Na2BaSnS4 (I-42d): theory against experiment

Band gap: calculated: GW (G0W0 from r2SCAN) 3.61 eV; r2SCAN+rVV10 2.33 eV; HSE06 2.88 eV; r²SCAN 2.33 eV | experiment: 3.27 eV (tetragonal, single crystal)
Density: calculated: r2SCAN+rVV10 3.54 g/cm³; r²SCAN 3.48 g/cm³ | experiment: 3.498 g/cm³ (tetragonal, single crystal, calculated from X-ray cell)